BEEF-vdW gives TaPt6Pb intermetallic (Amm2) a calculated energy band gap of 0.0 eV.
rev-vdW-DF2 predicts that the scandium indium selenide ScInSe3 (R3m) has a calculated energy band gap of 0.9 eV.
rMS-RPBEl gives Fe3RhPt2 intermetallic (P3m1) a calculated energy band gap of 0.0 eV.
PBEsol+DMFT gives KZnCoH6 (P312) a calculated energy band gap of 1.7 eV.
r²SCANh predicts that C7H5NO5 (P-1) has a calculated energy band gap of 3.5 eV.
WC gives In7N2P5 (I-4m2) a calculated energy band gap of 0.0 eV.
HISS predicts that the vanadium nitride V8N (P4_2/mnm) has a calculated energy band gap of 0.0 eV.
MVS predicts that CO2 (P4_2/mnm) (at 6 GPa) has a calculated energy band gap of 7.8 eV.
HSE06 predicts that CrV2CN2 (Fmmm) (-1% biaxial strain in the (001) plane) has a calculated energy band gap of 0.0 eV.
r2SCAN gives CuCo5 intermetallic (Cmmm) a calculated energy band gap of 0.0 eV.
HSE06+D3(BJ) predicts that C22H12S4 (P-1) (remark: doubtful: the cell isn't fully relaxed) has a calculated energy band gap of 2.3 eV.
HSE06 predicts that Fe3Co6Ni2Pd4 (Cm) (Cm order with 33% unlike pairs) has a calculated energy band gap of 0.0 eV.